{"compound": "BaCuInS3", "space_group": "Cmcm", "method": "DFT (r2SCAN)", "formation energy [eV/atom]": -1.21}
{"compound": "Ra2CeUO6", "space_group": "Fm-3m", "method": "r2SCAN+U", "site moments (Ce) [μB]": 0.94, "site moments (U) [μB]": -0.90}
{"compound": "Ca2SbSe", "space_group": "C2/m", "method": "r2SCAN+rVV10", "quadrupole coupling size (Sb) [MHz]": 408, "highest NQR line (Sb) [MHz]": 115, "field gradient Vzz (Se) [×10²¹ V/m²]": -2.12, "field gradient's asymmetry (Se)": 0.27}
{"compound": "Heusler Ni2ZrGa", "method": "DFT (r2SCAN)", "permittivity at 633 nm (ε1)": 7.8, "permittivity at 633 nm (ε2)": 20}
{"compound": "MnPt5As", "space_group": "P4/mmm", "method": "DFT (r2SCAN)", "interband ε2 (0.5 eV)": 31, "interband ε2 (0.75 eV)": 33, "interband ε2 (1 eV)": 29, "interband ε2 (1.25 eV)": 31, "interband ε2 (1.5 eV)": 40, "interband ε2 (2 eV)": 32}
{"compound": "K2Cu2Cl7", "space_group": "P-1", "method": "hybrid DFT (HSE06)", "calculated band gap [eV]": 0.83}
{"compound": "Nb5Sb", "space_group": "Cmmm", "method": "DFT (r2SCAN)", "states at Fermi level with spin-orbit coupling [per eV per atom]": 0.79}
{"compound": "URuSb", "space_group": "P-62m", "method": "DFT (r2SCAN)", "magnetisation [T]": 0.41, "spin polarisation at Fermi level [%]": 70}
{"compound": "BaLaFeNbO6", "space_group": "I-4", "method": "r2SCAN+U shifted to the HSE06 gap", "refractive index at long wavelengths": 2.22, "electronic permittivity": 4.92, "refractive index at 589 nm": 2.31, "birefringence at long wavelengths": 0.009, "birefringence at 589 nm": 0.022, "onset of direct absorption at 1 per μm [eV]": 2.75}
{"compound": "IrPdAl4", "space_group": "C2/m", "method": "DFT (r2SCAN)", "absorption of a small sphere in water (400 to 700 nm) [μm²/μm³]": 10, "absorption of a small sphere in water (700 to 1350 nm) [μm²/μm³]": 4.6}
{"compound": "La4Ni2Zn3", "space_group": "C2/m", "method": "DFT (r2SCAN)", "permittivity at 633 nm (ε1)": -4.9, "permittivity at 633 nm (ε2)": 20}
{"compound": "Ca6Pd5Au", "space_group": "Immm", "method": "DFT (r2SCAN)", "formation energy [eV/atom]": -0.70}
{"compound": "TiIr3Ga2", "space_group": "P4/mmm", "method": "DFT (r2SCAN)", "volume [Å³/atom]": 14.2}
{"compound": "VNi7Sb2As2", "space_group": "I4/mmm", "method": "DFT (r2SCAN)", "quadrupole coupling size (Sb) [MHz]": 61.4, "highest NQR line (Sb) [MHz]": 18.4, "field gradient Vzz (As) [×10²¹ V/m²]": -7.46, "field gradient's asymmetry (As)": 0.00, "quadrupole coupling size (As) [MHz]": 56.1, "highest NQR line (As) [MHz]": 28.0}
{"compound": "CsCuPuS3", "space_group": "Cmcm", "method": "r2SCAN+rVV10", "hole mass (along c) [m_e]": 0.97, "hole mass (along a) [m_e]": 5.5, "hole mass (along b) [m_e]": 22}
{"compound": "NH4YbP2O7", "space_group": "P21/c", "method": "DFT (r2SCAN)", "other spins edge below the valence band top [eV]": 0.36, "other spins edge above the conduction band bottom [eV]": 4.45}
{"compound": "SrRu2C2", "space_group": "Fddd", "method": "DFT (r2SCAN)", "mean Bader charge (Sr) [e]": 1.37, "mean Bader charge (Ru) [e]": 0.31, "mean Bader charge (C) [e]": -0.99}
{"compound": "CaRhGa4", "space_group": "Pmma", "method": "DFT (r2SCAN)", "permittivity at 633 nm (ε1)": 5.7, "permittivity at 633 nm (ε2)": 35}
{"compound": "Zr2TiN3", "space_group": "Immm", "method": "DFT (r2SCAN)", "mean Bader charge (Zr) [e]": 2.03, "mean Bader charge (Ti) [e]": 1.76, "mean Bader charge (N) [e]": -1.94}
{"compound": "TaMnFe2C", "space_group": "P4/mmm", "method": "DFT (r2SCAN)", "plasma frequency [eV]": 2.24, "rms Fermi velocity [×10⁵ m/s]": 2.26, "resistivity times mean free path [×10⁻¹⁶ Ω m²]": 23.8, "lowest plasma frequency [eV]": 1.49, "highest plasma frequency [eV]": 2.54, "resistivity times mean free path along best axis [×10⁻¹⁶ Ω m²]": 19.0}
{"compound": "Y2NiPtAl4", "space_group": "Amm2", "method": "DFT (r2SCAN)", "elastic constant (C44) [GPa]": 53.6, "elastic constant (C55) [GPa]": 66.4, "elastic constant (C66) [GPa]": 101}
{"compound": "CeHo3S6", "space_group": "P21/m", "method": "DFT (r2SCAN)", "site moments without the 4f moments of Ho (Ce) [μB]": 0.99}
{"compound": "SrOsF6", "space_group": "P-1", "system": "189Os Mössbauer resonance", "method": "DFT (r2SCAN)", "isomer shift against a source of ¹⁸⁹Ir (Os) [mm/s]": 1.38}
{"compound": "Y5Ni2Te", "space_group": "I4/mcm", "method": "DFT (r2SCAN)", "mean interband ε2 from 800 to 2500 nm": 36}